Calculated properties

MgCd2Zn3Se6 (Cm), Au substituting for Cd (site 2 of 2), 1 in 6 | DFT (PBEsol) | substitution energy 2.03 eV
Bi₄GeSe₇ (P3̄m1), lead on the bismuth site (site 2 of 2), site fraction 1/12 | r²SCAN+rVV10 | substitution energy 0.27 eV
Cd2Zn6S5Te3 (P3m1), In substituting for Zn (site 5 of 6), 1 in 18 | DFT (PBEsol) | substitution energy 1.52 eV
breyite (calcium metasilicate) (P1̄), scandium on the calcium site (site 1 of 3), site fraction 1/6 | r2SCAN meta-GGA | substitution energy 1.73 eV
AgLaPt₄ (F4̄3m), zinc on the silver site, site fraction 1/8 | DFT (PBEsol) | substitution energy -0.36 eV
GeNiPd (P4/nmm), lead on the nickel site, site fraction 1/8 | r2SCAN meta-GGA | substitution energy 4.48 eV
HfPdSn (P6₃mc), molybdenum on the hafnium site, site fraction 1/12 | WC (remark: doubtful: it includes the strain energy of another functional's geometry) | substitution energy 2.54 eV
Al₂GaN₃ (P4/nmm), phosphorus on the nitrogen site (next to 5 Al and 1 Ga), site fraction 1/24 | HSE06 hybrid DFT | substitution energy 5.57 eV
Ti2Ga (I4/mmm), Al substituting for Ga, 1 in 9 | r2SCAN meta-GGA | substitution energy 0.29 eV
Pt₃Te₈Ti (P3̄m1), rhodium on the platinum site (site 1 of 2), site fraction 1/12 | r2SCAN meta-GGA (remark: doubtful: it includes the strain energy of another functional's geometry) | substitution energy -0.31 eV
AlAs₇Ga₃In₃ (Cm), iron on the gallium site (site 2 of 3), site fraction 1/9 | DFT (PBEsol) | substitution energy 1.89 eV
CsCl-type CdTm, tin on the cadmium site, site fraction 1/16 | SevenNet-0 (machine-learned potential) | substitution energy -0.84 eV
Ba₄P₂S (I4₁/amd), selenium on the phosphorus site, site fraction 1/8 | HSE06 hybrid DFT (remark: doubtful: it includes the strain energy of another functional's geometry) | substitution energy -1.35 eV
Cu₃Sn (P6₃/mmc), nickel on the tin site, site fraction 1/6 | r2SCAN meta-GGA (remark: doubtful) | substitution energy 0.52 eV
Pt2Al3 (P-3m1), Pb substituting for Pt, 1 in 18 | vdW-DF3-opt1 (remark: doubtful) | substitution energy 4.55 eV
AlGa₄InSb₆ (Pm), tin on the aluminum site, site fraction 1/4 | r2SCAN meta-GGA (remark: doubtful) | substitution energy 0.95 eV
Bi2Te3-type indium(III) telluride (R3̄m), silicon on the indium site, site fraction 1/14 | rVV10 | substitution energy 0.95 eV
silver thioarsenate (Ag₃AsS₄) (Pmn2₁), gallium on the arsenic site, site fraction 1/4 | HSE06 hybrid DFT (remark: doubtful: it includes the strain energy of another functional's geometry) | substitution energy 0.50 eV
CsSe₈Ti₅ (C2/m), arsenic on the selenium site (site 3 of 4), site fraction 1/16 | PET-OMAD-S (machine-learned potential) | substitution energy 1.20 eV
FeMn₃Ti₄ (P4/mmm), magnesium on the titanium site (next to 8 Mn), site fraction 1/16 | DFT (PBEsol) | substitution energy 2.05 eV
YZn2Al2 (I4/mmm), Ga substituting for Al, 1 in 10 | DFT (PBEsol) | substitution energy -0.07 eV
NbIr2Rh (P4/mmm), Mo substituting for Nb, 1 in 8 | r²SCAN+SOC | substitution energy 1.47 eV
Cd₃S₄Zn (P4̄m2), gallium on the cadmium site (site 2 of 2), site fraction 1/12 | r²SCAN+D3(BJ)+SOC | substitution energy 1.05 eV
Ag₃AuY₂ (P4mm), calcium on the yttrium site (next to 6 Ag and 4 Au), site fraction 1/8 | AM05 (remark: doubtful: it includes the strain energy of another functional's geometry) | substitution energy 0.48 eV
BiSe₃Te₄Y₈ (R3̄m), phosphorus on the selenium site, site fraction 1/6 | DFT (PBEsol) | substitution energy -0.16 eV
Cu₂Ga₉Y₃ (C2/m), lead on the gallium site (6-fold site), site fraction 1/18 | PET-OMat-S (machine-learned potential) | substitution energy 1.19 eV
In₂O₆SnZn (R3), antimony on the tin site, site fraction 1/7 | PET-OMat-S+D3(BJ) (machine-learned potential) | substitution energy 0.54 eV
As₃Sc₄Te (P6₃/mmc), phosphorus on the arsenic site (site 1 of 2), site fraction 1/18 | MACE-MPA-0 (machine-learned potential) | substitution energy -0.24 eV
MgCdZn2S4 (I-42m), Cl substituting for S, 1 in 20 | mBEEF (remark: doubtful: it includes the strain energy of another functional's geometry) | substitution energy 1.48 eV
IrSiTa (Pnma), hafnium on the tantalum site, site fraction 1/8 | PET-MAD-S 1.6 (machine-learned potential) | substitution energy -0.93 eV
CaCu₂Ga₃ (P6/mmm), palladium on the copper site, site fraction 1/12 | MACE-MPA-0 (machine-learned potential) | substitution energy -1.07 eV
Mg3Cd2ZnTe6 (P-4m2), Sb substituting for Te (site 2 of 3), 1 in 24 | DFT-LDA (remark: doubtful: it includes the strain energy of another functional's geometry) | substitution energy 1.91 eV